Calculated properties

tetragonal AuCsH2 (space group I4/mcm)
functional: r2SCAN+rVV10
formation enthalpy: -0.3 eV per atom

tetragonal Ni6GeTe2 (space group I4mm)
functional: r2SCAN
remark: the magnetic order is undecided
magnetic moment: 0.0 μ_B/atom

orthorhombic InAg2S2I (space group Pnma)
functional: r2SCAN+rVV10
volume per atom: 26 Å³ per atom

perovskite CoPrO3 (space group Pnma), without spin polarization
functional: r2SCAN
density: 7.56 g/cm^3
experimental value: CoPrO3 (perovskite, Pnma): density = 7.575 g/cm³ (from unit-cell volume)

tetragonal Nb4LaO6 (space group P4/mmm)
functional: r2SCAN
density: 7.20 g/cm^3
cohesive energy per atom: 6.89 eV per atom
total DOS at the Fermi energy: 0.38 per eV per atom

orthorhombic LiB6 (space group Cmmm)
functional: r2SCAN
volume per atom: 7 Å³ per atom

orthorhombic WTiO5 (space group Cmcm)
functional: r2SCAN
density: 5.79 g/cm^3
formation energy ΔE_cp relative to the most competing phases: 79 meV per atom
cohesive energy per atom: 6.50 eV per atom

LuB3O6 (space group Ibam)
functional: r2SCAN+rVV10
ε(0): 8